{"compound": "amorphous Al2O3 on amorphous In3GaZn2O8", "system": "mean line of the regular O atoms inside the amorphous Al2O3 in a stack", "method": "PBEsol ΔSCF on HSE06 geometries", "remark": "one small model of the interface; includes this model's interface dipole", "O 1s core-electron binding energy (CEBE) relative to Ev of amorphous In3GaZn2O8, after one-point calibration to experiment [eV]": 529.86}
{"compound": "gas-phase dissociation CH2=C=O → CHCO + H", "system": "parent molecule: ketene", "method": "ωB97M-V//ωB97X-D3(BJ)", "remark": "not checked against measurements", "bond dissociation energy D_0 [eV]": 4.51}
{"compound": "elementary step AlH2Cl* + * → AlH2* + Cl* on Ir(111)", "method": "RPBE//rev-vdW-DF2", "remark": "a bond is so stretched that an adsorbate may be little more than its pieces; the barrier may be far too high, as the path may not begin at the reactant's lowest pose", "reaction barrier measured from the adsorbed reactant [eV]": 1.59}
{"compound": "gaseous Si(vinyl)4", "system": "name: tetravinylsilane", "method": "r²SCAN-D4//ωB97X-D3(BJ)", "remark": "not checked against measurements", "IP_vert [eV]": 8.94, "adiabatic ionization potential with rearrangement of the cation [eV]": 7.16}
{"compound": "initially bare monoclinic HfO2 (-111) surface at a HF coverage of 1.5 nm⁻²", "system": "surface area of 1.31 nm² per cell", "method": "r²SCAN+rVV10", "initial mean Bader charge of surface Hf later bonded to 1 added F [e]": 2.69, "mean atoms-in-molecules (AIM) Bader charge after the modification for surface Hf having 1 added F in its coordination shell [e]": 2.74, "starting mean length of the surviving Hf–O back bonds at surface Hf to which 1 added F will be bonded [Å]": 2.098, "mean Hf–O back-bond length after modification, intact back bonds of surface Hf bonded to 1 added F [Å]": 2.166}
{"compound": "the gas-phase dissociative electron attachment e⁻ + LaCl2(OMe) → LaCl(OMe)⁻ + Cl", "method": "B2GP-PLYP-D3(BJ)//ωB97X-D3(BJ)", "remark": "not checked against measurements", "0 K thermochemical threshold energy [eV]": 4.34}
{"compound": "Cl substituting for Al at the coincidence interface of RhAl(110) with O-terminated α-quartz SiO2(0001)", "system": "substituting on the most open Al site, one solute atom per 1.25 nm², matched at 10:6 surface cells, rotated by 0°, SiO2 strained by 0.9% and -1.1%", "method": "DFT (r2SCAN)", "remark": "not checked against measurements; an idealized interface, with no sites tried inside the SiO2; the partner has distorted; a lower structure may exist; a lower, rearranged form isn't counted; the solute relaxes over 1 Å off that site", "solute binding energy relative to a substitutional site in bulk RhAl, negative if bound [eV]": -2.91}
{"compound": "the gas-phase dissociative electron attachment e⁻ + HfF2(OH) → HfF2 + OH⁻", "method": "ωB97M-V//ωB97X-D3(BJ)", "remark": "not checked against measurements; the spin-orbit correction may lower a closed shell slightly too much", "0 K thermochemical threshold energy [eV]": 3.72}
{"compound": "gas-phase reaction ZnH(NMe2) → ZnH2 + MeN=CH2", "method": "ωB97M-V//PBE0-D3(BJ)", "remark": "not checked against measurements", "HTS − H_reactants at 298 K, single step [kJ/mol]": 173.3, "single-step barrier height in Gibbs free energy at 298 K and 1 bar [kJ/mol]": 172, "single-step barrier height in Gibbs free energy at 500 K and 1 bar [kJ/mol]": 171, "single-step barrier height in Gibbs free energy at 700 K and 1 bar [kJ/mol]": 169}
{"compound": "hexagonal germanium dioxide", "system": "B-for-Ge substitution (BGe), charge 0, spin 1/2, about C1 symmetry, nucleus: B with 3 O at 1.37 to 1.38 Å, part of the defect, 2.53 Å from the atom with the most spin", "method": "r²SCAN on HSE06 geometries", "nuclear quadrupole coupling constant of ¹¹B [MHz]": 3.34, "net spin within the atom's Voronoi cell [electrons]": -0.002}
{"compound": "gas-phase reaction BCl2(OMe) → BCl2 + OMe", "method": "ωB97M(2)//PBE0-D3(BJ)", "remark": "not checked against measurements", "BDE at 298 K [kJ/mol]": 570.7}
{"compound": "initially bare monoclinic ZrO2(-111), after replacing 3.0 O per nm² by 2 Cl each", "system": "removal of one surface atom as ZrCl4(g), 1.33 nm² cell", "method": "RPBE//r²SCAN+rVV10", "remark": "not checked against measurements; an upper bound", "removal energy at the easiest site found, with any ligands taken from the surface [eV]": 2.05}
{"compound": "diamond cubic silicon", "system": "Sn-C pair (Sn_Si–C_i), charge state 0, Cs symmetry", "method": "RPBE at r²SCAN's lattice", "C–Si separation averaged over 3 neighbours of the defect's carbon atom (64-site supercell, single-k-point sampling) [Å]": 1.779}
{"compound": "zb-Al0.67Sc0.33N:Lu with Lu on 16.7% of cation sites", "system": "0 GPa, Al24Sc16Lu8N48 quasirandom supercell, single configuration", "method": "r²SCAN+rVV10", "remark": "not checked against measurements", "energy difference from the wurtzite phase, E − E_wurtzite [meV per formula unit]": 153.7}
{"compound": "zinc-blende silicon carbide", "system": "Bi-for-C substitution (BiC), Δμi = 0 for all elements, relative to the elemental phases", "method": "rev-vdW-DF2 with HSE06 band edges", "remark": "not converged with the cell's size; not checked against measurements", "defect formation energy at mid-gap [eV]": 8.16, "equilibrium charge state for a mid-gap Fermi level [e]": 1}
{"compound": "bare W(110) surface", "system": "ordered monolayer of the phosphonic acid C12H27O3P (R-PO(OH)2 → RPO3H* + ½ H2, R = dodecyl), 3.54 molecules per square nanometre, with 1 in the computational cell", "method": "optB88-vdW on rev-vdW-DF2 geometries", "remark": "this kind of calculation missed its lab check; such changes were mostly too negative; noisy by about 0.05 eV", "work function change upon coating [eV]": -2.10}
{"compound": "bare TiN(100) versus amorphous Al2O3 with 7.2 OH per nm²", "system": "initial uptake of tricarbonyl(cycloheptatriene)molybdenum after the inhibitor acetic acid (100 Pa; a full layer wherever it stays), precursor at 10 Pa", "method": "transition-state theory on rev-vdW-DF2//r²SCAN+rVV10 (no better than guessing on published processes)", "remark": "this method missed its lab check on sticking probabilities; first steps on ideal surfaces, not a film's selectivity; one patch of a glass that a learned potential made; the slab has a lower form; this approach missed its lab check on selectivity; uptake on Al2O3 is rough; uptake on TiN(100) may be too low", "orders of magnitude in uptake-rate ratio, TiN(100) over Al2O3, at 150 °C": -31.6, "orders of magnitude in uptake-rate ratio, TiN(100) over Al2O3, at 250 °C": -26.1, "orders of magnitude in uptake-rate ratio, TiN(100) over Al2O3, at 350 °C": -22.3}
{"compound": "the gas-phase reaction GeBr4 + NH3 → GeBr3(NH2) + HBr", "method": "PBE0-D3(BJ)", "remark": "not checked against measurements", "298 K reaction enthalpy [kJ/mol]": 53.0, "reaction entropy at a temperature of 298 K and a pressure of 1 bar [J/(mol K)]": 22}
{"compound": "bare CoSi2(111), ending in a Si-Co-Si trilayer", "system": "surface Si atom (bonded to 3 Co and 2 Si, and to F of the adsorbate; 0.1 Å above the adsorbate-free surface's top heavy atom; one of 2 alike) beside reacted SF6 (split into F3S (on Co) and 3 × F (on Si)), coverage 0.91 per nm²", "method": "RPBE ΔSCF on r²SCAN+rVV10 geometries", "remark": "its lab check passed, but had no case like this; other products may be lower", "binding energy of the Si 2p3/2 photoemission line (zero at the Fermi level, calibrated using one measured line) [eV]": 100.13, "Si 2p3/2 binding energy shift relative to the substrate peak [eV]": 0.63}
{"compound": "elementary step CH3CHOH* + * → CH3CHO* + H* on Mo(110)", "method": "r²SCAN+rVV10//rev-vdW-DF2", "remark": "the same calculation in rev-vdW-DF2 missed its lab check", "reaction barrier measured from the adsorbed reactant [eV]": 0.59}
{"compound": "gaseous CHCl", "system": "name: chloromethylene", "method": "ωB97M-V//ωB97X-D3(BJ)", "remark": "a ground state's spin is unsure", "ground-state 2S + 1 value": 1}
{"compound": "amorphous InGaZnO4 of low density (5.53 g/cm³)", "system": "O atom (bonded to 1 Ga and 3 Zn at 1.86 to 2.08 Å), defect-free, quenched sample 1", "method": "DFT (r2SCAN)", "remark": "such values missed their lab check; a learned potential made the glass", "NQCC C_Q for ¹⁷O [MHz]": -2.42, "asymmetry parameter η of the electric field gradient tensor": 0.16}
{"compound": "amorphous Al2O3 surface at a coverage of 7.2 OH per nm²", "system": "F atom (bonded to Xe, and to Al of the surface) of intact adsorbed XeF2, surface coverage 0.90 nm⁻²", "method": "PBEsol ΔSCF on r²SCAN+rVV10 geometries", "remark": "not checked against measurements; one small patch, and a learned potential made the glass; the surface is metastable, as it has a lower form; at best metastable, as a reacted form is lower; less sure, as electrons probably drifted into a level that the hole pulls down", "chemical shift ΔEb of the fluorine 1s binding energy relative to fluorine bonded to xenon in XeF2 vapour [eV]": -0.53}
{"compound": "TaN", "space_group": "Fm-3m", "system": "randomly placed N vacancies, 12.0 per 100 lattice sites, or 24% of the N sites", "method": "LDA on PBEsol geometries", "remark": "the perfect host distorts too", "DOS at EF [states/(eV atom)]": 0.37}
{"compound": "the transition state in the aqueous cleavage of the Si-N bond of Si(CH3)3-NHSiH3 (a cluster model of SiCN) by HF with H3O⁺", "system": "3 further explicit waters, etchant at 1 mol/L, its parts already together, direct path with no adduct; at this point: Si-F forms, Si-N breaks and H transfer", "method": "B3LYP-D4/C-PCM", "Si–N_LG distance (LG: leaving group) [Å]": 1.952, "imaginary frequency magnitude [cm-1]": 104, "silicon–fluorine separation along the forming bond [Å]": 2.463, "entering group–reaction centre–leaving group angle [deg]": 177}
{"compound": "reaction H2* + Cl* → HCl* + H* on Mo/Si-terminated tetragonal MoSi2(110)", "method": "r²SCAN+rVV10//rev-vdW-DF2", "remark": "the same calculation in rev-vdW-DF2 missed its lab check", "barrier height from the separately adsorbed reactants [eV]": 1.41}
{"compound": "dissociation of adsorbed CoCl into adsorbed Co and adsorbed Cl on Al/Co-terminated CoAl(110)", "method": "harmonic transition-state theory on optB88-vdW//rev-vdW-DF2", "remark": "the same calculation in rev-vdW-DF2 missed its lab check on barriers; the program warned about an electronic state", "log10 of the forward rate coefficient in s⁻¹ at 200 °C": 7.2, "log10 of the forward rate coefficient in s⁻¹ at 300 °C": 8.1, "log10 of the forward rate coefficient in s⁻¹ at 400 °C": 8.7, "base-10 logarithm of the per-site reverse rate constant in s⁻¹ at 300 °C and unit coverages": 8.9}
{"compound": "second intermediate in the aqueous cleavage of the Si-Si bond of SiF3-SiH3 (a cluster model of silicon) by OH⁻", "system": "3 further explicit waters, etchant at 1 mol/L, associative path; at this point: adduct", "method": "B3LYP-D4/C-PCM", "distance between the central Si and the leaving Si [Å]": 2.348, "new Si–O bond length [Å]": 1.684, "angle subtended at the central atom by the added group and the leaving group [deg]": 124}
{"compound": "beta-silicon nitride", "space_group": "P63/m", "system": "O-O pair (O_i–O_i), charge 0, on the N site with 3 Si at 1.73 to 1.74 Å, atom: N with 1 N at 1.25 Å and 1 Si at 1.72 Å, part of the defect", "method": "PBEsol ΔSCF on r²SCAN geometries", "remark": "such values missed their lab check; less sure, as charge may have moved towards the hole", "N 1s core-level shift with respect to the site-averaged pristine bulk value [eV]": 1.00}
{"compound": "periodic (001) heterostructure of alternating SrTiO3 and SrHfO3 perovskite layers", "system": "1 and 1 cation planes in turn, stress-free, space group Pc, pseudocubic axes a ≤ b", "method": "DFT-PBEsol", "remark": "not checked against measurements; its symmetry isn't settled", "cell length a [Å]": 3.988, "b [Å]": 3.988, "lattice parameter c [Å]": 3.989, "V/Z [Å³]": 63.46, "mean interoctahedral B–X–B bond angle [deg]": 162.9, "maximum absolute deviation of the lattice angles α, β, γ from 90° [deg]": 0.1}
{"compound": "aqueous cleavage of the Si-As bond of SiH2(OH)-AsH2 (a cluster model of arsenic-doped silicon) by OH⁻", "system": "associative attack at 1 molar etchant, with 3 more water molecules included explicitly", "method": "ωB97M-V/SMD//B3LYP-D4", "remark": "this method missed its lab check", "product complex (PC) electronic energy relative to infinitely separated reactants [kJ/mol]": -133.3}
{"compound": "wurtzite-type AlN with calcium substituted on 25% and tantalum on 12.5% of the cation sites", "system": "stress-free, single Al30Ca12Ta6N48 special quasirandom structure, collective polarization reversal through the hexagonal-BN-like intermediate", "method": "r²SCAN+rVV10", "remark": "this method missed its lab check; real films switch at far lower fields", "forward intrinsic coercive field (maximum-slope estimate from the switching path) [MV/cm]": 19.8, "intrinsic coercive field from max. dE/dP along the path, backward switching [MV/cm]": 17.4}